When Y_{Al}-Y_{Al} in corundum (Al₂O₃) (charge -1, spin 1/2, about C1 symmetry) is calculated with PBEsol on HSE06 geometries, the net spin on all the Al atoms is 0.12 electrons, the net spin on all the O atoms is 0.40 electrons and the net spin on all the Y atoms is 0.47 electrons.
When Pt_{Al} in 2H-AlN (charge +2, spin 1/2, about Cs symmetry) is calculated with r2SCAN on HSE06 geometries, the net spin on all the Al atoms is 0.05 electrons, the net spin on all the N atoms is 0.55 electrons and the net spin on all the Pt atoms is 0.40 electrons.